Formula & Case & Functional & Remark & Initial-state Ga 1s binding-energy shift (relative to its element's mean in the defect-free film) [eV] & Initial-state Ga 1s binding-energy shift (relative to the same atom without the defect) [eV] \\
\hline
a-Ga-Zn-O (cation ratio Ga:Zn = 5:1) & Ga atom (bonded to 5 O; 3.00 Å from the defect) at interstitial H (charge -1; as H on metal; nearest metals Ga at 1.7 Å, Zn at 1.7 Å, Ga at 3.0 Å, Ga at 3.1 Å and Ga at 3.2 Å) & r2SCAN meta-GGA & not checked against measurements; a learned potential made the glass; usually not the lowest form at this charge; includes a lasting rearrangement of the glass; without the cell's charged background, about 0.2 eV higher per unit of positive charge; with the core hole its sign may differ & 0.11 & 0.03 \\